Computed values

Crystal  Space group  Theory  Result
Sr2PdP2  C2/m  r²SCAN  imaginary part of the interband dielectric function at 3 eV 8.1; imaginary part of the interband dielectric function at 5 eV 5.6
Ca₃AgIn  Cmcm, no. 63  r²SCAN  imaginary part of the interband dielectric function at 0.5 eV 77; imaginary part of the interband dielectric function at 0.75 eV 37; imaginary part of the interband dielectric function at 1 eV 24; imaginary part of the interband dielectric function at 1.25 eV 19; imaginary part of the interband dielectric function at 1.5 eV 12; imaginary part of the interband dielectric function at 2 eV 4.9
Zr₃Ni  P4/mmm, no. 123  r²SCAN  imaginary part of the interband dielectric function at 3 eV 15; imaginary part of the interband dielectric function at 5 eV 9.4
Sn₂Bi₂Po₅  P-3m1, no. 164  r2SCAN+rVV10  imaginary part of the interband dielectric function at 0.5 eV 17; imaginary part of the interband dielectric function at 0.75 eV 35; imaginary part of the interband dielectric function at 1 eV 80; imaginary part of the interband dielectric function at 1.25 eV 109; imaginary part of the interband dielectric function at 1.5 eV 93; imaginary part of the interband dielectric function at 2 eV 40
NiZr₂Te₄  Cm, no. 8  r2SCAN+rVV10  imaginary part of the interband dielectric function at 0.5 eV 14; imaginary part of the interband dielectric function at 0.75 eV 23; imaginary part of the interband dielectric function at 1 eV 25; imaginary part of the interband dielectric function at 1.25 eV 21; imaginary part of the interband dielectric function at 1.5 eV 16; imaginary part of the interband dielectric function at 2 eV 12
Zn₁₂InAl₆  R-3m, no. 166  r²SCAN  imaginary part of the interband dielectric function at 0.5 eV 232; imaginary part of the interband dielectric function at 0.75 eV 155; imaginary part of the interband dielectric function at 1 eV 95; imaginary part of the interband dielectric function at 1.25 eV 65; imaginary part of the interband dielectric function at 1.5 eV 48; imaginary part of the interband dielectric function at 2 eV 25
SrZrPd₂  P4/mmm, no. 123  r²SCAN  imaginary part of the interband dielectric function at 0.5 eV 26; imaginary part of the interband dielectric function at 0.75 eV 38; imaginary part of the interband dielectric function at 1 eV 41; imaginary part of the interband dielectric function at 1.25 eV 20; imaginary part of the interband dielectric function at 1.5 eV 15; imaginary part of the interband dielectric function at 2 eV 14
Sr₂Pd₅As₄  Fmmm, no. 69  r²SCAN  imaginary part of the interband dielectric function at 0.5 eV 42; imaginary part of the interband dielectric function at 0.75 eV 38; imaginary part of the interband dielectric function at 1 eV 35; imaginary part of the interband dielectric function at 1.25 eV 28; imaginary part of the interband dielectric function at 1.5 eV 18; imaginary part of the interband dielectric function at 2 eV 14
Y₆PtCu₅  Cmmm, no. 65  r²SCAN  imaginary part of the interband dielectric function at 3 eV 6.3; imaginary part of the interband dielectric function at 5 eV 9.6
La₂Au₄GaGe₃  P-4m2, no. 115  r²SCAN  imaginary part of the interband dielectric function at 3 eV 13; imaginary part of the interband dielectric function at 5 eV 7.3
La₃Ir₂Pt₂Ge₄  Immm, no. 71  r²SCAN  imaginary part of the interband dielectric function at 3 eV 13; imaginary part of the interband dielectric function at 5 eV 9.5
RhIrPt  I4mm  r²SCAN  imaginary part of the interband dielectric function at 3 eV 16; imaginary part of the interband dielectric function at 5 eV 4.3